Calculated properties

Crystal	Space group	Case	Functional	Remark	Result
a CuInP2S6-type monolayer of CuSbP2Se6	-	in a form with the mobile ion in the middle plane, moved towards the other metal, on the polar form's lattice	r²SCAN	not checked against measurements	total energy minus that of the polar form 39.82 meV per 10-atom cell
c-indium(III) oxide	-	Ti–Zn complex (Ti_In–Zn_In), charge +1, spin 1/2, on the In site with 6 O at a mean 2.19 Å and the In site with 6 O at a mean 2.19 Å, about C1 symmetry, nucleus: O with 3 In at 2.16 to 2.26 Å, with the most spin	HSE06	a lower, rearranged state exists	¹⁷O isotropic hyperfine coupling constant -47.6 MHz; uniaxial hyperfine constant b of the oxygen-17 nucleus (A∥ = a + 2b) -123 MHz; ¹⁷O nuclear quadrupole coupling e²Qq/h -13.0 MHz; asymmetry parameter of the electric-field-gradient (EFG) tensor 0.06; atomic spin population (Voronoi partitioning) 0.826 electrons; s-orbital spin population in the atom's PAW sphere 0.012 electrons
bare m-HfO2(001) surface	-	B atom (bonded to 3 F, and to O of the surface) of intact adsorbed BF3, coverage 0.95 × 10¹⁴ cm⁻²	PBEsol ΔSCF on r²SCAN+rVV10 geometries	not checked against measurements; the surface is metastable, as it has a lower form; partly dissociated, with a bond stretched by over 18%; at best metastable, as a reacted form is lower; a bond of the surface opens	B 1s XPS peak shift in binding energy, referenced to B with 3 bonded F neighbours in BF3 vapour -2.77 eV
bare rutile SnO2(110)	-	ordered monolayer of the phosphonic acid C4H11O3P (R-PO(OH)2 → RPO3H* + H*, R = butyl, H* on a surface anion)	optB88-vdW on rev-vdW-DF2 geometries	this kind of calculation missed its lab check; sensitive to the slab's thickness; at one density or more, not every molecule is bonded to the surface; at one density or more, protons moved, so the layer isn't quite the equation's product; at one density or more, a proton has passed between the heads, so the equation gives their average form	packing density with the lowest energy per molecule among 2.33, 3.11 and 4.66 2.33 molecules/nm²
interstitial O near the interface of orthorhombic Hf0.5Zr0.5O2(100) on amorphous Al2O3	-	4.4 Å into the amorphous Al2O3 from interface 1, bonded to 3 Al at charge 0, bonded to 3 Al at charge -2	r²SCAN	one site in one model; the defect moves or rebonds away from this site; not converged with the cell's size; its depth differs with its charge; the same calculation in HSE06 missed its lab check	position of the 0/-2 level above the valence-band top of orthorhombic Hf0.5Zr0.5O2 1.76 eV
wurtzite aluminum nitride	-	Y–Zn complex (Y_Al–Zn_Al), charge 0, spin 1/2, about Cs symmetry, nucleus: Y with 5 N at 2.14 to 2.82 Å, part of the defect, 2.17 Å from the atom with the most spin	r²SCAN on HSE06 geometries	the isotropic part lacks core polarization	⁸⁹Y Fermi contact coupling a_iso -5.22 MHz; Y-89 axial HFCC b (A∥ = a_iso + 2b) -8.48 MHz
PZT 50/50	R3m	Pt at an interstitial site (Pt_i)	G0W0 from r²SCAN + r²SCAN relaxation energies	a lower state may be missing; spin-orbit coupling matters here, and is left out; less sure for a partly filled d or f shell; a charge may not be stable; an unsure finite-size correction; the host's gap is unsure; not converged with the cell's size; not checked against measurements	(5+/4+) charge transition level above the VBM 0.12 eV
clean Pt(111)	-	C atom (in C11H10Co2O5; bonded to O and Co; C-O 1.14 Å, C-Co 1.72 Å) of the adsorbed product of the step CCTBA → CO* + C11H10Co2O5* (CCTBA dissociates at its Co-C bond), coverage 0.94 × 10¹⁴ cm⁻²	PBEsol ΔSCF on r²SCAN+rVV10 geometries	not checked against measurements; the program warned about the relaxation's electronic state; the product may have lower forms	core-level C 1s binding-energy shift (relative to C bonded to O and Co in gaseous CCTBA, a mean over 6 such atoms, after adding the adsorbate-free surface's work function) -1.23 eV
an O vacancy in amorphous Sn-Zn oxide (Sn:Zn = 1:1)	-	mean over sites	HISS	a learned potential made the glass; not checked against measurements	lowest single-step vacancy migration energy, charge state +2 0.60 eV
8-formula-unit perovskite BaZrO3 cell containing 1 Al in place of Zr and 1 H on interstitial sites	-	lowest-energy configuration found, zero stress, space group Pm	DD-PBE0 on r²SCAN+rVV10 geometries	not checked against measurements; its symmetry isn't settled	calculated band gap 4.95 eV
elementary reaction SiH3Cl* → SiH3* + Cl* on the Si-terminated (111) surface of C54-phase TiSi2 at a preadsorbed I coverage of 5.9 nm⁻²	-	slab cell with a surface area of 1.36 nm²	RPBE//rev-vdW-DF2	not checked against measurements; the surface itself rearranges; the layer has a lower arrangement that the search missed	reaction energy E_rxn, non-interacting separate adsorbates 0.54 eV
the reaction Ir(CH2CHCH2)3* + H* → Ir(CH2CHCH2)2* + CH3CHCH2* on Ir(100)	-	-	harmonic transition-state theory on RPBE//rev-vdW-DF2	only an estimate, as no saddle converged	log10 k_fwd (s⁻¹ per site, unit coverages) at 200 °C 9.5; log10 k_fwd (s⁻¹ per site, unit coverages) at 300 °C 10.1; log10 k_fwd (s⁻¹ per site, unit coverages) at 400 °C 10.5; log10 of the reverse reaction rate per site in s⁻¹ at unit coverages and 300 °C -14.1
hexagonal wurtzite CdS (P6₃mc) containing 5.5×10²⁰ Ga per cm³ on Cd sites, 2.78% of them	-	regular array of uncharged dopant atoms, r2SCAN+rVV10-optimized cell of the undoped host, spin-orbit effects omitted	TASK on r²SCAN geometries	not checked against measurements	εF − εc for rigid undoped-host bands at matched electron concentration 0.822 eV; electronic density of states at EF from the undoped band structure, rigidly filled with the same number of conduction electrons 1.3e+21 per eV per cm³
layered hexagonal (held flat) GaN with Ca on 8.33% of the cation sites and Si on 8.33% of the cation sites	-	clamped to the wurtzite phase's (0001) plane at -2% biaxial strain, one quasi-random Ga40Ca4Si4N48 cell	HSE06 on r²SCAN+rVV10 geometries	this method missed its lab check	calculated band gap (counting any defect levels) 2.40 eV
perovskite-phase SrZrO3 with 2 nitrogen substituted for oxygen and 1 oxygen vacancy for every 8 formula units	-	most stable of the configurations tested, unstressed, P1 space group	HSE06 on r²SCAN+rVV10 geometries	not checked against measurements	calculated band gap 3.64 eV
SiH2I2* dissociation into SiHI2* and H* on the Si-terminated (112) surface of tetragonal WSi2 with 5.6 preadsorbed I atoms per nm²	-	slab cell with a surface area of 1.24 nm²	r²SCAN+rVV10//rev-vdW-DF2	the same calculation in rev-vdW-DF2 missed its lab check on clean surfaces' barriers; the surface itself rearranges; the layer has a lower arrangement that the search missed; the barrier may be too high, as the path starts above the reactants' lowest state; the layer rearranges into a higher form than its reference, and a lower one may exist; may include a further rebuilding of the surface; a lower path, on which other bonds change too, may exist	reaction barrier measured from the adsorbed reactant 2.51 eV
gaseous ZrOI2	-	name: diiodooxozirconium	binary-encounter-Bethe (BEB) theory on G0W0 levels//ωB97X-D3(BJ)	not checked against measurements	σ_max (total electron-impact ionization) 16.8 Å²; electron kinetic energy at the ionisation cross-section peak (E_peak) 60 eV
a-InGaZnO4 at a low density of 5.24 g/cm³	-	O atom (neighbours In at 1.97 Å (which has 4 O), Zn at 2.01 Å (4 O), In at 2.07 Å (5 O)), undefected host, quenched structure no. 7, broadening width 1 eV, energies corrected to reproduce the experimental peak in ZnO	r²SCAN with a full core hole	not checked against measurements; a learned potential made the glass	O K-edge absorption cross section at the 1st of 3 peaks 0.70 Mb; σ_abs at O K-edge peak 2 of 3 0.77 Mb; oxygen K-edge X-ray absorption cross section at peak 3 of 3 0.47 Mb
amorphous InGaZnO_x (In/Ga/Zn molar ratio 3/2/1)	-	Ga atom (bonded to 4 O; 2.51 Å from the defect) at interstitial H (charge -1; as a hydroxyl; nearest metals Ga at 2.3 Å, Ga at 2.5 Å, In at 2.6 Å, In at 3.1 Å and In at 3.2 Å)	HSE06 on r²SCAN geometries	such values missed their lab check; a learned potential made the glass; metals trap two of the electrons, and in HSE06 such forms are almost never as stable as charge +1; includes a lasting rearrangement of the glass	C_Q(⁷¹Ga) 19.4 MHz
bare beta-Ga2O3(010)	-	reaction Ga(acnac)* + Hacnac(g) → Ga(acnac)2* + H* (on O) (acnac = 4-iminopent-2-en-2-olate) at a top Ga atom (originally bonded to 3 O), 1.37 nm² slab cell	HSE06-D3(BJ)//r²SCAN+rVV10	not checked against measurements; the surface is metastable, as it has a lower form	reaction energy of the ligand's uptake -2.11 eV
3C-silicon carbide	-	Au-on-Si substitution (Au_Si), 3C polytype, charge +2, spin 1/2, about C3v symmetry, nucleus: Si with 4 C at 1.87 to 1.88 Å, 5.03 Å from the atom with the most spin, mean of 3 alike	DD-PBE0 on HSE06 geometries	-	atomic spin population (Voronoi partitioning) 0.013 electrons
wurtzite Al0.67Sc0.33N(0001) film sandwiched between Ti-terminated TiN(111) electrodes under short-circuit conditions	-	8 cation planes thick, ordered alloy with zigzag chains of the rarer cation, rock-salt TiN strained to fit the film, single domain, with In in place of all the outermost cations at its top interface, at the bottom electrode	PBEsol with a finer k-mesh on r²SCAN+rVV10 geometries	the same calculation in r2SCAN+rVV10 missed its lab check; the electrode is strained by up to 5.6%; an interface reacted; includes any change in the interface's bonding	electron barrier change ΔΦn upon polarization switching (away from the electrode minus toward it) -1.04 eV
diffusion of the interstitial H in bulk Pnma NiSi	-	-	RPBE+D4	the same calculation in r2SCAN missed its lab check	migration energy barrier 0.37 eV
Mo(110) surface with a 1/2 ML (2×1) oxygen overlayer in threefold sites	-	Cl atom (bonded to W, and to 3 Mo of the surface) of intact adsorbed WCl5, coverage 0.89 × 10¹⁴ cm⁻²	RPBE ΔSCF on r²SCAN+rVV10 geometries	its lab check passed, but had no case like this; partly dissociated, with a bond stretched by over 18%; at best metastable, as a reacted form is lower; may include a change of magnetic state	Cl 2p3/2 core-level binding energy relative to EF (calibrated against one experimental peak) 199.16 eV
surface reaction RhO(ads) → Rh(ads) + O(ads) on Rh(100)	-	-	harmonic transition-state theory on optB88-vdW//rev-vdW-DF2	the same calculation in rev-vdW-DF2 missed its lab check on barriers	log10 k_fwd (s⁻¹) at 200 °C 10.6; log10 k_fwd (s⁻¹) at 300 °C 11.0; log10 k_fwd (s⁻¹) at 400 °C 11.3; log10 of the reverse reaction rate per site in s⁻¹ at unit coverages and 300 °C 9.1
amorphous InGaZnO_x (In/Ga/Zn molar ratio 5/1/6)	-	In atom (bonded to 6 O; 3.82 Å from the defect) at interstitial H (charge -1; as H on metal; nearest metals Zn at 1.6 Å, Zn at 1.9 Å, In at 2.0 Å, Zn at 2.2 Å and In at 3.4 Å)	HSE06 on r²SCAN geometries	such values missed their lab check, which had only other elements; a learned potential made the glass; usually not the lowest form at this charge	QCC C_Q for In-115 -122 MHz
C-on-Ga substitution close to the Al2O3/GaN(0001) heterointerface	-	3.3 Å into the GaN from its (0001) gallium-face interface with Al2O3 (interface 1)	r²SCAN	one site in one model; one charge is only metastable; the same calculation in HSE06 missed its lab check	thermodynamic charge-state transition energy (+2/+1) from the valence band top of GaN -0.03 eV; thermodynamic charge-state transition energy (+1/0) from the valence band top of GaN 2.47 eV; thermodynamic charge-state transition energy (+1/-1) from the valence band top of GaN 2.50 eV; thermodynamic charge-state transition energy (0/-1) from the valence band top of GaN 2.54 eV
pristine GaN(10-10)	-	intact adsorbed PH3, coverage 1.01 × 10¹⁴ cm⁻²	r²SCAN on r²SCAN+rVV10 geometries	-	adsorbate-induced VL shift vs. the surface before adsorption -0.84 eV
layered hexagonal (held flat) AlN with Y on 8.33% of the cation sites	-	clamped to the wurtzite phase's (0001) plane at -1% biaxial strain, one quasi-random Al44Y4N48 cell	r²SCAN+rVV10	-	volume/cation 19.51 Å^3; lattice parameter ratio c/a 1.463; (σxx + σyy)/2 with z along the plane normal, tensile positive -37.1 GPa
the reaction MoF5* + H* → MoF4* + HF* on Si-terminated Mo3Si(110) precovered with 14.8 H per nm²	-	1.35 nm² cell	harmonic transition-state theory on optB88-vdW//rev-vdW-DF2	the same calculation in rev-vdW-DF2 missed its lab check on clean surfaces' barriers; the layer rearranges into a higher form than its reference, and a lower one may exist; it may split as it lands; only an estimate, as no saddle converged; may be too fast, as any rise to the separated fragments isn't counted	log10 k_fwd (s⁻¹ per site, unit coverages) at 200 °C -8.0; log10 k_fwd (s⁻¹ per site, unit coverages) at 300 °C -4.1; log10 k_fwd (s⁻¹ per site, unit coverages) at 400 °C -1.3
hexagonal La2O3(0001) hydroxylated to 10.0 OH/nm²	-	reaction O-H* + O-Ti(NMe2)3* → (O)2Ti(NMe2)2* + HNMe2 (later ligand exchange; following O-H* + Ti(NMe2)4 → O-Ti(NMe2)3* + HNMe2; the grafted Ti is bonded to one O and one OH of the surface), in-plane supercell area 1.20 nm²	ωB97M-V//r²SCAN+rVV10	not checked against measurements; other bonds change too	ΔE_rxn (separated products) 0.00 eV
gaseous TaF4(NCO)	-	name: tetrafluoro(isocyanato)tantalum	G0W0@ωB97X-D3(BJ)//ωB97X-D3(BJ)	not checked against measurements	EB of occupied level 13 (numbered from the HOMO, degenerate levels grouped) 19.3 eV; EB of occupied level 14 (numbered from the HOMO, degenerate levels grouped) 29.8 eV; EB of occupied level 15 (numbered from the HOMO, degenerate levels grouped) 35.3 eV; EB of occupied level 16 (numbered from the HOMO, degenerate levels grouped) 36.0 eV; EB of occupied level 17 (numbered from the HOMO, degenerate levels grouped) 37.0 eV